Calculated properties

Crystal, Space group, Case, Theory, Remark, Substitution energy E_sub [eV]
ordered Si0.125Ge0.875, "Cmm2, orthorhombic", "P atom occupying a Ge lattice site (site 4 of 4), 1-in-28 doping, with -1% equibiaxial strain parallel to (110)", PBE, doubtful: it includes the strain energy of another functional's geometry, 0.36
cubic BAs, F-43m, "Se substituting for As, 1 in 16", PBE+D3(BJ), doubtful: it includes the strain energy of another functional's geometry, 1.72
Cd1 S3 Zn2, "R3, rhombohedral", "N atom occupying a S lattice site (site 4 of 4), 1/12 substitution", PET-OMat-S (machine-learned potential), -, 3.01
ScGaAl2O6, R3, "In substituting for Ga, 1 in 4", LDA, doubtful: it includes the strain energy of another functional's geometry, 1.05
manganese metagermanate ilmenite, -, "B atom occupying a Ge lattice site, 1/8 substitution", r²SCAN, -, 0.01
MgZn2-type ScOs2, -, "Hf atom occupying a Sc lattice site, 1/12 substitution", WC, doubtful: it includes the strain energy of another functional's geometry, -0.01
lithium orthothioborate, "Pnma, orthorhombic", "Ge atom occupying a B lattice site, 1/4 substitution", PET-OMat-S (machine-learned potential), -, 1.28
Nb1 O4 Zr1, "P-4m2, tetragonal", "In atom occupying a Zr lattice site, 1/4 substitution", PET-OMat-S (machine-learned potential), -, 4.30
ScAlIn2O6, R3, "Zn substituting for Al, 1 in 4", SevenNet-0 (machine-learned potential), -, 4.95
Mg4SeTe3, P-4m2, "As substituting for Se, 1 in 4", r²SCAN, doubtful: it includes the strain energy of another functional's geometry, 2.70
zinc tin diarsenide, "R3m, rhombohedral", "C atom occupying an As lattice site (next to 1 Sn and 3 Zn), 1/14 substitution", r²SCAN, -, 2.98
tantalum monophosphide, "P-6m2, hexagonal", "W atom occupying a Ta lattice site, 1/18 substitution", PBE, -, 0.87